AgCuZnGeTe4 (space group I-4) by hybrid DFT (HSE06) (remark: doubtful) -> calculated bandgap 0.4 eV
lanthanum ferrite (LaFeO3) (space group Imma), -1.6% biaxial strain parallel to (001) by DFT (r2SCAN) -> calculated bandgap 0.0 eV